Calculated properties

- clean (100) surface of TiN, reaction C2F3O2* → C2F3O* + O* at a full inhibitor layer of CF3COOH (bound by CF3COOH → C2O2F3* + ½ H2; 5.6 per nm²), 1.78 nm² surface unit cell: transition-state theory on r2SCAN+rVV10 (remark: this method missed its lab check on layers' densities and losses; with estimated vibrations) forward Arrhenius parameter lg(A/s⁻¹) at 250 °C 13.2, log10 of the forward reaction rate constant in s⁻¹, T = 250 °C -11.7
- pristine Rh(111), reaction C4H9S* → C4H9* + S* at a full inhibitor layer of butanethiol (bound by BuSH → C4H9S* + ½ H2; 7.0 per nm²), 0.99 nm² surface unit cell: transition-state theory on r2SCAN+rVV10 (remark: this method missed its lab check on layers' densities and losses; a lower path may exist; r2SCAN+rVV10's magnetism here may be an artefact; with estimated vibrations) forward Arrhenius parameter lg(A/s⁻¹) at 250 °C 12.8, log10 of the forward reaction rate constant in s⁻¹, T = 250 °C -1.0
- pristine W(110), reaction PC8H19O3* → C8H18 + PHO3* at a full inhibitor layer of octylphosphonic acid (bound by OctPO3H2 → PC8H18O3* + ½ H2; 5.4 per nm²), 1.48 nm² surface unit cell: transition-state theory on r2SCAN+rVV10 (remark: this method missed its lab check on layers' densities and losses; with estimated vibrations) forward Arrhenius parameter lg(A/s⁻¹) at 250 °C 13.5, log10 of the forward reaction rate constant in s⁻¹, T = 250 °C -4.8